Computed values

Compound, Space group, Theory, Conduction-band density of states mass from G₀W₀ [m₀]
orthorhombic SiTe (silicon monotelluride), Cmc21, "G0W0 from r2SCAN, with spin-orbit coupling where it matters, at 300 K", 0.62
monoclinic K6Ti2O7, P21/c, "G0W0 from r2SCAN, with spin-orbit coupling where it matters, at 300 K", 0.66
BiTaO4, Pnna, "G0W0 from r2SCAN, with spin-orbit coupling where it matters, at 300 K", 2.59
tetragonal AgIn2PSe2, I-4m2, "G0W0 from r2SCAN, with spin-orbit coupling where it matters, at 300 K", 0.08
Ag2InGaS4, I-4, "G0W0 from r2SCAN, with spin-orbit coupling where it matters, at 300 K", 0.17
orthorhombic CdAu2GeS4, Pna21, "G0W0 from r2SCAN, with spin-orbit coupling where it matters, at 300 K", 0.75